Simulation summary

[DFT-r2SCAN] amorphous mixed oxide of indium, gallium and zinc in the atomic proportions 1:3:6, Zn atom (bonded to 4 O; 3.73 Å from the defect) at an O vacancy (charge 0; the missing O was bonded to 1 Ga and 2 Zn; nearest metals Zn at 1.3 Å, Ga at 1.6 Å, Ga at 2.8 Å, Zn at 2.9 Å and Zn at 3.4 Å) (remark: such values missed their lab check; a learned potential made the glass): ⁶⁷Zn quadrupole coupling C_Q (eQV_zz/h) = 32.0 MHz, EFG asymmetry parameter η = 0.16
[DFT-PBEsol] amorphous SiO2 slab bearing 4.1 OH per square nanometer of surface, band of the Si-O stretch of OH bonded to Si (mixed with the bend of OH bonded to Si; motion of the slab's own bonds; the higher in wavenumber of 2 such; 2 modes per cell) at the reacting site after the step O-H* + Si(nPr)(OMe)3 → O-Si(OMe)3* + C3H8, 1.5 nm² cell (remark: such values missed their lab check in r2SCAN+rVV10; one small patch, and a learned potential made the glass; the product may have lower forms): intensity-weighted average harmonic wavenumber = 994 cm^-1
[HSE06 ΔSCF on r²SCAN geometries] amorphous indium zinc oxide with an atomic In:Zn ratio of 2:1, O atom (of those within 4 Å) whose 1s level changes most at an O vacancy (charge +2) (remark: not checked against measurements; a learned potential made the glass; some sites aren't minima in HSE06; some sites include a lasting rearrangement of the glass): O 1s XPS BE shift variability between sites (1 SD, n = 35) = 0.40 eV
[DFT-HSE06] AlN (aluminum nitride), Au_Al, charge +1, spin 3/2, about C3v symmetry, nucleus: N with 4 Al at 1.87 to 1.90 Å, 4.8 Å from the atom with the most spin, mean of 6 alike: principal component of A(¹⁴N) with the smallest absolute value = 0.22 MHz, ¹⁴N A-tensor eigenvalue of intermediate magnitude = 0.23 MHz, ¹⁴N hyperfine A-tensor eigenvalue with the largest absolute value = 1.83 MHz, core spin-polarisation contribution to the ¹⁴N Fermi contact term = -0.48 MHz
[DFT-HSE06] baddeleyite-type HfO2, Pb_Hf, charge +1, spin 1/2, about C1 symmetry, nucleus: Pb with 7 O at 2.10 to 2.35 Å, part of the defect, 2.35 Å from the atom with the most spin: Voronoi spin population of the atom = -0.003 electrons, s-projected spin magnetization within the atom's PAW sphere = -0.001 electrons, PAW-sphere p spin population of the atom = -0.003 electrons, Nd↑ − Nd↓ in the atom's PAW sphere = -0.001 electrons
[PBEsol on r²SCAN geometries] excess Zr atom in non-crystalline W4N, relaxed from the largest voids, mean over sites (remark: the same calculation in r2SCAN missed its lab check; a learned potential made the glass; other atoms move most in some hops; the glass settled further at some sites; single hops understate the barrier to diffusion): minimum migration energy for one hop = 2.47 eV, dissolution energy at the saddle point of the lowest-barrier hop, relative to bulk Zr = 2.31 eV
[ωB97M-V//ωB97X-D3(BJ)] gas-phase reaction Ru(dmbd)(CO)2 + SiH3NHSiH3 → RuH(N(SiH3)2)(dmbd)(CO)2, second reactant: a molecular model of an imide bridge; surface modeled: silicon nitride; dmbd: 2,3-dimethylbutadiene (remark: not checked against measurements; the new group bends back onto the metal, which a surface may not allow; an atom bridges the metal and another atom in the product): enthalpy change from reactants to products at 298 K = -25.8 kJ mol⁻¹, reaction Gibbs energy ΔrG at 100 °C and 1 bar = 48.5 kJ mol⁻¹, reaction Gibbs energy ΔrG at 200 °C and 1 bar = 68.2 kJ mol⁻¹, reaction Gibbs energy ΔrG at 300 °C and 1 bar = 87.8 kJ mol⁻¹, reaction Gibbs energy ΔrG at 400 °C and 1 bar = 107.1 kJ mol⁻¹
[rev-vdW-DF2] N2H4* → NH2NH* + H* on Ir(211) already carrying 9.1 × 10¹⁴ NH/cm², 1.09 nm² cell (remark: this method missed its lab check on clean surfaces' barriers; the layer rearranges into a higher form than its reference, and a lower one may exist; any barrier to entering the layer is left out): transition-state energy relative to the gas-phase reactant = 0.09 eV
[DFT-HSE06] Si, Se_Si–Sb_Si complex, in its lowest form at each charge (remark: the pair may not be bound): (+2/+1) charge transition level above the VBM at +1.5% hydrostatic volume change = 0.031 eV
[r²SCAN on r²SCAN+rVV10 geometries] clean (111) surface of Cu2O, surface Cu atom (bonded to O; 1.0 Å below the adsorbate-free surface's top heavy atom; one of 3 alike) beside reacted SiH2(NHtBu)2 (split into C8H21N2Si (on Cu and O) and OH (with O from the slab, with no bond to the surface)), coverage 0.81 per nm² (remark: another termination may be more stable; the surface is metastable, as it has a lower form; includes a rearrangement of the slab; other products may be lower): initial-state Bader charge of Cu (no core hole) = 0.20 e, Bader atomic charge q(Cu) in the core-hole final state, hole charge counted = 0.70 e, initial-state Cu 2p3/2 CLS range over like atoms (max − min) = 0.12 eV
[PBEsol (partly with r²SCAN force constants) + T-matrix and Boltzmann transport] MgO (magnesium oxide), Na_i, charge +1, no free-carrier scattering, 1e20 defects/cm³, 300 K, relaxation-time approximation (remark: the same calculation in r2SCAN missed its lab check on dopants that give free carriers; the defect's scattering is probably a little low; may not be converged in the phonon mesh): phonon frequency at 50% thermal conductivity accumulation = 6.3 THz, phonon MFP at 50% thermal conductivity accumulation = 22 nm
[ωB97X-D3(BJ)] homogeneous gas reaction Nb(CH3)3Cl2 + SiCl2 → Nb(SiCl2CH3)(CH3)2Cl2 (bond insertion): Nb···C distance for the cleaved bond in the product = 3.94 Å, Nb-C Mayer BO (cleaved bond, product) = 0.00, Nb-Si distance in the product (new bond) = 2.58 Å, Nb–Si Mayer bond order in the product (new bond) = 0.93, Si-C distance in the product (new bond) = 1.86 Å, Si–C Mayer bond order in the product (new bond) = 1.18
[DFT-HSE06] Si2N2O [Cmc21], Co on Si's site, charge -1, spin 2, about C1 symmetry, nucleus: Co with 1 O at 1.79 Å and 3 N at 1.88 Å, part of the defect and with the most spin (remark: not checked against measurements): CQ(⁵⁹Co) = 178 MHz, EFG asymmetry parameter η = 0.79
[DFT-r2SCAN] Na and Al co-doped wurtzite ZnO (25% and 25% of cation sites, respectively), stress-free, one quasi-random Zn24Na12Al12O48 cell (remark: not checked against measurements): √(C33^D/ρ) = 6.43 km/s
[harmonic transition-state theory on RPBE//rev-vdW-DF2] elementary step CH3CH2I* → C2H5* + I* on Br-covered Mo(110) with 5.3 preadsorbed Br atoms per nm², 1.12 nm² cell (remark: the layer rearranges into a higher form than its reference, and a lower one may exist; the reactant is unbound in this method, so this means little): log10 of the rate constant of the forward reaction in s⁻¹ at 200 °C = 6.9, log10 of the rate constant of the forward reaction in s⁻¹ at 300 °C = 8.0, log10 of the rate constant of the forward reaction in s⁻¹ at 400 °C = 8.7
[DFT-r2SCAN] ZrN [Fm-3m], (111) surface, 15.9 Å slab, with a stepped cut in a cell of 6.49 × 6.49 Å at 60°, on one of the slab's two faces, for the outermost N atom (remark: r2SCAN probably overstates the clean faces' magnetism): q_Bader = -1.64 e, minimum N-Zr distance = 2.075 Å, atomic moment μat = 0.00 μ_B